{"compound": "BiSnSr2N", "space_group": "P4/mmm, tetragonal", "method": "HSE06", "computed band gap with SOC [eV]": 0.00}
{"compound": "RuFeTa6", "space_group": "I4/mmm, tetragonal", "method": "r2SCAN", "computed band gap with SOC [eV]": 0.00}
{"compound": "AgTe2", "space_group": "P63/mmc, hexagonal", "method": "HSE06", "computed band gap with SOC [eV]": 0.00}
{"compound": "Al2Au4TiSc", "space_group": "P4/mmm, tetragonal", "method": "r2SCAN", "computed band gap with SOC [eV]": 0.00}
{"compound": "Sc6As2Te3S", "space_group": "C2/m", "method": "HSE06", "computed band gap with SOC [eV]": 0.00}
{"compound": "La2PtTe", "space_group": "R-3m", "method": "r²SCAN+rVV10", "computed band gap with SOC [eV]": 0.00}
{"compound": "ZrHfN2", "space_group": "P63/mmc, hexagonal", "method": "HSE06", "computed band gap with SOC [eV]": 0.00}
{"compound": "Ta2TiSb", "space_group": "Ama2, orthorhombic", "method": "r2SCAN", "computed band gap with SOC [eV]": 0.00}
{"compound": "K5CmMo4O16", "space_group": "P2/m, monoclinic", "method": "r2SCAN", "computed band gap with SOC [eV]": 3.07}
{"compound": "MgCu2Tl3F9", "space_group": "P4/mmm, tetragonal", "method": "r2SCAN", "computed band gap with SOC [eV]": 0.00}
{"compound": "Sn2In2Sr3", "space_group": "C2/m, monoclinic", "method": "r2SCAN", "computed band gap with SOC [eV]": 0.00}
{"compound": "HfZr3Nb", "space_group": "P-1", "method": "r2SCAN", "computed band gap with SOC [eV]": 0.00}
{"compound": "Tl3CdSr4", "space_group": "I4/mmm, tetragonal", "method": "r2SCAN", "computed band gap with SOC [eV]": 0.00}
{"compound": "YCmZr2O7", "space_group": "Imma, orthorhombic", "method": "r2SCAN", "computed band gap with SOC [eV]": 2.46}
{"compound": "InBa2P2", "space_group": "Cmc21, orthorhombic", "method": "HSE06", "computed band gap with SOC [eV]": 0.00}
{"compound": "Pd8In2Se", "space_group": "P4/mmm", "method": "HSE06", "computed band gap with SOC [eV]": 0.00}